Simulation summary

1. heteroepitaxial Si0.5Ge0.5 on Si(001) constrained to the substrate's in-plane lattice constant, Si vacancy (charge -2; 2.0 Å into the Si from the interface; nearest its centre are Si at 1.0 Å, Si at 2.1 Å and Si at 2.1 Å) in a stack: PBEsol on HSE06 geometries (remark: atoms' shifts narrowly missed their lab check; one small model of the interface) initial-state contribution to the defect-induced Si 2p binding-energy shift of an atom 3.5 Å from the defect's center -0.55 eV, initial-state contribution to the defect-induced Si 2p binding-energy shift of an atom 3.6 Å from the defect's center -0.25 eV, initial-state contribution to the defect-induced Si 2p binding-energy shift ΔEB, averaged over 2 atoms at a distance of 3.7 Å from the defect center -0.27 eV, initial-state contribution to the defect-induced Si 2p binding-energy shift of an atom 3.8 Å from the defect's center -0.47 eV, initial-state contribution to the defect-induced Si 2p binding-energy shift ΔEB, averaged over 5 atoms at a distance of 3.9 Å from the defect center -0.52 eV, initial-state contribution to the defect-induced Si 2p binding-energy shift of an atom 4.4 Å from the defect's center -0.36 eV
2. amorphous SiO2 between Ru(0001) electrodes with 1.1 more O per nm², N on O's site (4.4 Å into the amorphous SiO2 from the electrode's outer plane; nearest its centre are N at 0.0 Å, Si at 1.7 Å and Si at 1.7 Å) in a stack: PBEsol on r2SCAN geometries (remark: atoms' shifts narrowly missed their lab check; one small model of the interface) initial-state contribution to the defect-induced Si 2p binding-energy shift ΔEB, averaged over 2 atoms at a distance of 1.7 Å from the defect center -1.56 eV, mean initial-state O 1s core-level shift (CLS) in binding energy due to the defect for 2 atoms at 2.7 Å from its centre (lower in value of 2 inequivalent sets there) -0.97 eV, defect-induced ΔEB(O 1s) (initial state, one atom 2.7 Å from the defect center, higher of 2 distinct values there) -0.84 eV, initial-state O 1s core-level shift (CLS) in binding energy due to the defect for a single atom at 2.8 Å from its centre (lower in value of 2 inequivalent sites there) -1.00 eV, defect-induced ΔEB(O 1s) (initial state, one atom 2.8 Å from the defect center, higher of 2 distinct values there) -0.75 eV, initial-state contribution to the defect-induced O 1s binding-energy shift of an atom 2.9 Å from the defect's center -0.87 eV
3. Si4O5N2 on Si(001), regular Si-Si bond with added 2 H (charge +2; 0.6 Å into the Si from the interface; nearest its centre are H at 0.7 Å, Si at 1.3 Å and O at 2.2 Å) in a stack: PBEsol on HSE06 geometries (remark: atoms' shifts narrowly missed their lab check; one small model of the interface) initial-state contribution to the defect-induced Si 2p binding-energy shift of an atom 1.3 Å from the defect's center 0.69 eV, initial-state contribution to the defect-induced O 1s binding-energy shift of an atom 2.2 Å from the defect's center 1.16 eV, initial-state contribution to the defect-induced O 1s binding-energy shift of an atom 2.6 Å from the defect's center 0.94 eV, initial-state Si 2p core-level shift (CLS) in binding energy due to the defect for a single atom at 2.7 Å from its centre (lower in value of 2 inequivalent sites there) 0.78 eV, defect-induced ΔEB(Si 2p) (initial state, one atom 2.7 Å from the defect center, higher of 2 distinct values there) 1.15 eV, initial-state contribution to the defect-induced O 1s binding-energy shift of an atom 2.9 Å from the defect's center 0.95 eV